Calculated properties

At the DFT-PBEsol level, a (001) film of Nb2W (about 10 Å thick, with Mo for the outermost Nb) shows a density of states within about 0.2 eV of the Fermi level of 1.558 states/eV per atom.
According to DFT (r2SCAN), a (001) slab of MoRu6 (around 12 Å thick, {210} surface in the parent cubic setting, substitutional Ni on the outermost Ru sites) has a density of states within about 0.2 eV of the Fermi level of 1.017 states/eV per atom.
At the r2SCAN+SOC level, the (100) surface plane of SrZn2GeSi in I4mm (film thickness 8.7 Å) (remark: doubtful) shows a density of states within about 0.2 eV of the Fermi level of 0.303 states/eV per atom.
According to DFT-PBEsol, the (101) surface plane of V4MoIr5 in P4/mmm (film thickness 10.8 Å) has a density of states within about 0.2 eV of the Fermi level of 0.939 states/eV per atom.
According to DFT (r2SCAN), a nanosheet of TaPtS2Se2 in Cm (1 ML) has a density of states within about 0.2 eV of the Fermi level of 0.648 states/eV per atom.
At the DFT-PBEsol level, a (100) slab of Sr2IrO3 (thickness: approx. 7 Å, indexing: ordered cell) shows a density of states within about 0.2 eV of the Fermi level of 0.423 states/eV per atom.
According to DFT (LDA), the (11-20) surface plane of BaInGe in P3m1 (film thickness 11.4 Å) has a density of states within about 0.2 eV of the Fermi level of 0.528 states/eV per atom.
According to HISS, a (001) slab of MoIrAl (t_film ≈ 11 Å, surface ∥ parent {10-10}_hex) has a density of states within about 0.2 eV of the Fermi level of 0.351 states/eV per atom.
At the BEEF-vdW level, ScNiSi3 in Cmmm shows a density of states within about 0.2 eV of the Fermi level of 0.268 states/eV per atom.
At the vdW-DF-C09 level, the (100) surface of La5In3 in I4/mcm (12.7 Å film) shows a density of states within about 0.2 eV of the Fermi level of 1.309 states/eV per atom.
According to hybrid DFT (HSE06), Y3CuZn2 in P4/mmm has a density of states within about 0.2 eV of the Fermi level of 0.626 states/eV per atom.
According to DFT (r2SCAN), Ti3Ta2C4 in C2/m has a density of states within about 0.2 eV of the Fermi level of 0.304 states/eV per atom.
At the hybrid DFT (HSE06) level, the (10-10) surface plane of Mo3Co3Al2 in R32 (film thickness 4.0 Å) shows a density of states within about 0.2 eV of the Fermi level of 0.603 states/eV per atom.
According to r2SCAN+SOC, the (100) surface plane of HfFeP in Pnma (film thickness 15.5 Å) has a density of states within about 0.2 eV of the Fermi level of 0.628 states/eV per atom.
According to DFT-PBEsol, the (010) surface of Zr4Co in Ibam (18.9 Å film) has a density of states within about 0.2 eV of the Fermi level of 1.405 states/eV per atom.
At the HSE12s level, the (110) surface plane of Nb2CN in Cmc21 (film thickness 4.1 Å) shows a density of states within about 0.2 eV of the Fermi level of 0.443 states/eV per atom.